With non-SCC DFTB+LJ (tight binding), we obtain for 2H-MoS2 [P63/mmc] (at 2 GPa) (remark: doubtful: it includes the strain energy of another functional's geometry) a ΔH relative to the 1T polytype of -326.6 meV atom⁻¹.